DFT results

With PBEsol, we obtain for PbRh2S6 [P-31m] a lowest Γ-point phonon frequency excluding acoustic modes (imaginary reported as negative) of -37.84 cm^-1. With r2SCAN, we obtain for Sr2PtO4 [Cmmm] a lowest Γ-point phonon frequency excluding acoustic modes (imaginary reported as negative) of 87.18 cm^-1.